* GeO2/Ge(001) interface with a nearby oxygen vacancy, 0.8 Å into the Ge from interface 2, at a site bonded to 2 Ge: HSE (remark: one site in one model; shallow levels aren't counted) most stable charge state over the full Ge bandgap 0.00 e
* vapor-phase abstraction reaction of MoO2I2 with hydrogen atoms producing MoO2I and HI: r2SCAN-D4//ωB97X-D3(BJ) (remark: the same calculation in ωB97M-V missed its lab check on transition metals' reaction enthalpies) enthalpy change from reactants to products at 298 K 1.8 kJ mol⁻¹
* the gas-phase dissociative electron attachment e⁻ + ZnH2 → ZnH + H⁻: r2SCAN-D4//ωB97X-D3(BJ) (remark: not checked against measurements) 0 K thermochemical limit for the reaction 2.59 eV
* isolated Sc⁰–Hf⁰ atom pair, lowest electronic state found, classical scattering by the repulsive part of the potential, by centre-of-mass energy: scalar-relativistic ωB97M-V (remark: not checked against measurements) momentum-transfer cross section at 100 eV 4.16 Å², momentum-transfer cross section at 300 eV 2.61 Å², momentum-transfer cross section at 1000 eV 1.44 Å², momentum-transfer cross section at 3000 eV 0.762 Å²
* clean molybdenum (110) surface, reaction MoO2Cl2 → MoO2Cl2* (between the inhibitors) at a full inhibitor layer of butanal (bound by butanal → C4H7O* + ½ H2; 5.9 per nm²), 1.54 nm² cell: rev-vdW-DF2//r2SCAN+rVV10 (remark: not checked against measurements; the adsorbed precursor is ionized, so this holds only at about one per cell; the top may be a constrained point on the way into the layer) E_a from the adsorbed state 1.38 eV
* elementary step Si2H6(ads) + F(ads) → SiH3SiH2(ads) + HF(ads) on the Si-terminated (110) surface of Mo5Si3: rev-vdW-DF2 (remark: an earlier saddle may be higher; a reactant or product has no intact minimum) transition-state Si–H bond length for the bond being broken 2.05 Å, d(H–F) at the transition state for the incipient bond 1.11 Å, magnitude of the imaginary frequency at the transition state in the rigid-slab approximation 603 cm⁻¹, q_ads(TS), net Bader charge -0.61 e
* O vacancy in the vicinity of the a-In3GaZn2O8/a-HfO2 interface, 2.9 Å into the amorphous In3GaZn2O8 from interface 1, at a site bonded to 2 Ga + 2 In: r²SCAN (remark: one site in one model; shallow levels aren't counted; includes a wider rearrangement of the stack; a lower structure may be missing) charge state stable throughout the band gap of amorphous In3GaZn2O8 2 e
* amorphous InGaZnO_x (In/Ga/Zn molar ratio 4/2/3), O atom (bonded to 2 In, 1 Ga and 1 Zn; 3.55 Å from the defect) at an O vacancy holding one H (charge -1; as H on metal; the missing O was bonded to 2 In and 2 Ga; nearest metals In at 1.5 Å, Zn at 1.7 Å, In at 2.3 Å, Ga at 2.8 Å and Ga at 3.7 Å): r²SCAN (remark: such values missed their lab check; a learned potential made the glass; metals trap two of the electrons, and in HSE06 such forms are almost never as stable as charge +1) ¹⁷O quadrupole coupling constant (C_Q) 2.14 MHz, η_Q 0.67
* the second intermediate in the aqueous cleavage of the Ge-Si bond of Ge(OH)3-SiH3 (a cluster model of SiGe) by HF2⁻, 3 further explicit waters, etchant at 1 mol/L, associative path; at this point: with the bond broken and a new group on the center: ωB97M-V/SMD//B3LYP-D4 IAO-derived charge of the germanium center 1.82 e, intrinsic atomic orbital (IAO) charge of the departing silicon -0.22 e, new-bond Ge–F Wiberg index 0.61
* gaseous Co(NO)(SMe2), name: (dimethyl sulfide)(nitrosyl)cobalt: ωB97M-V//ωB97X-D3(BJ) (remark: not checked against measurements; spin-contaminated) adiabatic electron affinity 0.05 eV
* clean tungsten (110) surface, reaction HfCl4 → HfCl3* + Cl* at a full inhibitor layer of p-toluidine (bound by toluidine → C7H8N* + ½ H2; 2.0 per nm²), 1.48 nm² cell: rev-vdW-DF2//r2SCAN+rVV10 (remark: not checked against measurements; an unconfirmed saddle) TS energy relative to separated reactants -0.09 eV, E_a from the adsorbed state 1.07 eV, increase in TS energy caused by the inhibitor, relative to the uninhibited surface, each at its best site 2.53 eV
* clean Cu(111) surface versus an a-SiO2 surface with 4.1 OH groups per nm², initial uptake of MoCl5 after the inhibitor butylphosphonic acid (100 Pa; a full layer wherever it stays), precursor at 10 Pa: transition-state theory on rev-vdW-DF2//r2SCAN+rVV10 (no better than guessing on published processes) (remark: this method missed its lab check on sticking probabilities; first steps on ideal surfaces, not a film's selectivity; one patch of a glass that a learned potential made; the slab has a lower form; this approach missed its lab check on selectivity; uptake on Cu(111) is rough; uptake on SiO2 is rough) log10 of the Cu(111)/SiO2 uptake rate ratio at 550 °C 4.3